Mg5Ir6Al (Immm) by DFT (PBEsol) → formation energy -0.3 eV/atom
SbRhF₆ (R3̄) by DFT-LDA (remark: doubtful: it includes the strain energy of another functional's geometry) → formation energy -2.0 eV/atom
FeMnAl₂ (P4/mmm) by SevenNet-0 (machine-learned potential) → bulk modulus 149 GPa
Ta₅Mn₄Ir (P4/mmm), under uniaxial strain of +2.4% in the [110] direction, other dimensions fixed by r2SCAN meta-GGA (remark: doubtful: the average over energy may be far from the value at the Fermi level itself, and can even change the other way) → density of states within about 0.2 eV of the Fermi level 0.590 states/eV per atom
Ce₂O₂Cl₅ (Cmmm) by SevenNet-0 (machine-learned potential) → formation energy -2.2 eV/atom
LaAlSiO (P6₃mc) by HSE06 hybrid DFT → lattice constant a 4.115 Å, lattice constant c 10.71 Å, density 4.438 g/cm³, mean distance to the nearest neighbour 2.150 Å, shortest distance from Al to its first shell of neighbours 1.820 Å, longest distance from Al to its first shell of neighbours 1.820 Å
Pb₂CaNAs (P4/mmm) by PET-OMat-S (machine-learned potential) → lowest optical phonon at the zone centre (negative if imaginary) -225.1 cm⁻¹
Hf₃Pt₂NiAl₃ (P6̄2m), uniaxial strain ε = +0.8% along [0001] by MS2 → density of states within about 0.2 eV of the Fermi level 0.327 states/eV per atom
B4NP2As (P3m1) by HSE06 hybrid DFT (remark: doubtful: it includes the strain energy of another functional's geometry) → formation energy -0.1 eV/atom
NiAg5 (Cmmm) by EAM (force field) → bulk modulus 114 GPa
NpBr3 (P63/m), +2.4% biaxial strain in the (0001) plane by DFT (PBEsol) (remark: doubtful: the run may have ended in a false, metastable or unconverged electronic or spin state) → lowest optical phonon at the zone centre (negative if imaginary) -224.1 cm⁻¹
ZrSnPtS₆ (P3m1), under biaxial strain of -0.5% in the (0001) plane by ωB97X → calculated band gap 5.8 eV